DFT results

crystal & symmetry & case & method & result \\
\hline
TlRbI2 & No. 160 & - & PET-MAD-S 1.6 (machine-learned potential) & min. optical phonon freq. at Γ (imag. as negative) 36.76 cm^-1 \\
Os2SrO6 & No. 162 & biaxial ε_∥ = +0.5%, (0001) plane & DFT-LDA & min. optical phonon freq. at Γ (imag. as negative) 97.72 cm^-1 \\
TaNaLi2S4 & No. 111 & - & r2SCAN+D3(BJ) & min. optical phonon freq. at Γ (imag. as negative) 59.18 cm^-1; average electronic part of the relative permittivity 2.705; n_∞ (orientational average) 1.645; n_e − n_o -0.094 \\
Mg2PAt & No. 122 & - & PET-MAD-S 1.6+D3(BJ) (machine-learned potential) & min. optical phonon freq. at Γ (imag. as negative) 45.60 cm^-1 \\
Sn2Ta2S7Se & No. 156 & - & r2SCAN+D3(BJ) & min. optical phonon freq. at Γ (imag. as negative) 17.56 cm^-1 \\
CoIrTa & No. 194 & - & r2SCAN meta-GGA & min. optical phonon freq. at Γ (imag. as negative) 113.0 cm^-1 \\
BiMgCaBr & No. 166 & at the lattice parameters of CaMgBiI & HSE06+D3 & min. optical phonon freq. at Γ (imag. as negative) 32.90 cm^-1 \\
HfZrGe2O8 & No. 71 & at 5 gigapascals & HSE06 hybrid DFT & min. optical phonon freq. at Γ (imag. as negative) -37.55 cm^-1 \\
Zn2PdBaSi & No. 107 & - & vdW-DF3-opt2 & min. optical phonon freq. at Γ (imag. as negative) 77.06 cm^-1 \\
L12 MnNi3 & Pm-3m & +0.8% biaxial strain in the (001) plane & MACE-MPA-0 (machine-learned potential) & min. optical phonon freq. at Γ (imag. as negative) 186.5 cm^-1 \\
KLuO2 & R3m & - & PET-OMat-S (machine-learned potential) & min. optical phonon freq. at Γ (imag. as negative) 80.95 cm^-1; mean κ_lat (T = 300 K) 9.292 W/m-K; basal-plane (⊥ c) lattice thermal conductivity at T = 300 K 11.70 W/m-K; lattice contribution to the c-axis thermal conductivity at 300 K 4.474 W/m-K; average lattice thermal conductivity of the isotopically pure crystal at 300 K 9.339 W/m-K \\
Tl2Li2STe3 & No. 5 & biaxial ε_∥ = -1%, (001) plane & DFT (PBEsol) & min. optical phonon freq. at Γ (imag. as negative) 34.40 cm^-1 \\
Al2B3N4As & Imm2 & - & DFT (PBEsol) & min. optical phonon freq. at Γ (imag. as negative) 164.4 cm^-1 \\
PdRh2Hf & No. 123 & - & PET-OMAD-S (machine-learned potential) & min. optical phonon freq. at Γ (imag. as negative) 129.1 cm^-1 \\
ZnPbS2 & No. 31 & at 1 gigapascals & rVV10 & min. optical phonon freq. at Γ (imag. as negative) 20.54 cm^-1 \\
In3Se2S2 & No. 12 & - & DFT (PBEsol) & min. optical phonon freq. at Γ (imag. as negative) 55.73 cm^-1 \\
VSr3PO8 & No. 160 & at 5 gigapascals & r2SCAN meta-GGA & min. optical phonon freq. at Γ (imag. as negative) -38.84 cm^-1 \\
CdCsAs & No. 129 & - & r2SCAN meta-GGA & min. optical phonon freq. at Γ (imag. as negative) 51.71 cm^-1; mean κ_lat (T = 300 K) 1.584 W/m-K; basal-plane (⊥ c) lattice thermal conductivity at T = 300 K 2.064 W/m-K; average lattice thermal conductivity of the isotopically pure crystal at 300 K 1.587 W/m-K \\
CuAu2Pd5 & No. 139 & - & SevenNet-0 (machine-learned potential) & min. optical phonon freq. at Γ (imag. as negative) 43.97 cm^-1 \\
In2ScRbI6 & No. 146 & at the lattice parameters of RbYIn2I6 & DFT (PBEsol) & min. optical phonon freq. at Γ (imag. as negative) 25.25 cm^-1; average electronic part of the relative permittivity 4.972; n_∞ (orientational average) 2.230 \\
ZnSrSi & No. 194 & - & PET-OMat-S (machine-learned potential) & min. optical phonon freq. at Γ (imag. as negative) 84.09 cm^-1 \\
stannite copper zinc germanium sulfide & - & - & MACE-MPA-0+D3(BJ) (machine-learned potential) & min. optical phonon freq. at Γ (imag. as negative) 71.95 cm^-1 \\
CaN2Cl2 & No. 12 & (001) biaxial strain, ε_∥ = +2.4%, ε_⊥ = 0 & r2SCAN+D3(BJ) & min. optical phonon freq. at Γ (imag. as negative) 33.29 cm^-1 \\
AlZnLa & No. 44 & biaxial ε_∥ = +2%, (001) plane & DFT (PBEsol) & min. optical phonon freq. at Γ (imag. as negative) 73.24 cm^-1 \\
TlPS2Se2 & No. 1 & at the lattice parameters of InPS2Se2 & r2SCAN meta-GGA & min. optical phonon freq. at Γ (imag. as negative) 55.25 cm^-1; average electronic part of the relative permittivity 7.460; n_∞ (orientational average) 2.731 \\
MgSiPSb & No. 24 & - & MACE-MPA-0+D3(BJ) (machine-learned potential) & min. optical phonon freq. at Γ (imag. as negative) 80.17 cm^-1 \\
LuSi2TaO8 & No. 82 & - & r2SCAN meta-GGA & min. optical phonon freq. at Γ (imag. as negative) 145.3 cm^-1; mean κ_lat (T = 300 K) 11.94 W/m-K; basal-plane (⊥ c) lattice thermal conductivity at T = 300 K 13.81 W/m-K; lattice contribution to the c-axis thermal conductivity at 300 K 8.203 W/m-K; average lattice thermal conductivity of the isotopically pure crystal at 300 K 11.96 W/m-K \\
molybdenum phosphide & No. 187 & +1.5% [11-20]/[1-100] shear strain & DFT (PBEsol) & min. optical phonon freq. at Γ (imag. as negative) 410.0 cm^-1; dimensionless electron–phonon coupling λ_el-ph 0.269; electron mean free path (EMFP) at 300 K 11.18 nm \\
AuInAg2 & P4/mmm & - & N12 & min. optical phonon freq. at Γ (imag. as negative) 73.40 cm^-1 \\
Ni2YMg2 & No. 139 & - & r2SCAN meta-GGA & min. optical phonon freq. at Γ (imag. as negative) 107.2 cm^-1 \\
HfMoSi2C4 & P3m1 & -2% biaxial strain in the (0001) plane & r2SCAN meta-GGA & min. optical phonon freq. at Γ (imag. as negative) 18.33 cm^-1 \\
ZnIn2GeN4 & No. 82 & - & HSE06 hybrid DFT & min. optical phonon freq. at Γ (imag. as negative) 140.8 cm^-1 \\